Formula, Symmetry, Case, Functional, Remark, Result, expt.
Mg2SnSiN4, "C2, #5", "biaxially strained by +3.6% in the (001) plane, cell otherwise fixed", r²SCAN, -, conduction-band effective mass 0.25 m0, -
Ga3InSb4, "R3m, #160", -, MACE-MPA-0 (machine-learned potential), -, Hill shear modulus 22.83 GPa; polycrystalline Young's modulus (Hill) 58.82 GPa; elastic stiffness c11 82.51 GPa; elastic stiffness c12 30.15 GPa; elastic stiffness c13 25.20 GPa; elastic stiffness c33 90.75 GPa, -
bismuth manganite (BiMnO3), "R3c, #161", -, vdW-DF-C09, -, density of states N(E) averaged over approximately EF ± 0.2 eV 0.139 states/eV per atom; spin polarization near the Fermi level 93.33 %; maximum spin magnetic moment on a single atom 3.626 μB, "BiMnO3 (monoclinic perovskite, C2): ordered moment = 3.2 μB (for Mn, 20 K, neutron powder diffraction)"
Mg4Bi2BrCl, P2/m, -, GGA-PBE, "doubtful: the cells may differ in a second way, such as a distortion that only some of them made, so their differences needn't come from the stated change", V/N 34.0 A^3/atom, -
B20 iron monosilicide, -, +1.6% isotropic strain within the (001) plane, SevenNet-l3i5 (machine-learned potential), -, V/N 11.2 A^3/atom, -
GeTeO4, "Cmmm, #65", at 5 GPa, GGA-PBEsol, -, first-shell Ge bond distance (max.) 1.953 Å; ΔV/V0 -2.454 %, -
BiIn2GaS6, "R3, #146", -, SevenNet-0 (machine-learned potential), -, bulk modulus K 67 GPa, -
Fe4HgPb, "P-6m2, #187", -, GGA-PBEsol, -, formation energy per atom 0.49 eV/atom, -
Sc3GaB, Pm-3m, at 6 GPa, GGA-PBEsol, -, V/N 17.9 A^3/atom, -
ZrW2MoN4, "P3m1, #156", uniaxial [11-20] strain of +1%, LAK, -, density of states N(E) averaged over approximately EF ± 0.2 eV 0.353 states/eV per atom, -
GeSiO4, P21/c, -2.4% biaxial strain in the (010) plane, GGA-PBE, -, lattice constant a 5.047 Å; b-axis length 4.478 Å; c 5.046 Å; ρ 5.265 g/cc; average nearest-neighbour interatomic distance 1.774 Å; distance from silicon to the closest atom in its first coordination shell 1.746 Å, -
Cr3Fe3Ir2, "P-6m2, #187", -, RPBE, doubtful: it includes the strain energy of another functional's geometry, formation energy per atom 0.07 eV/atom, -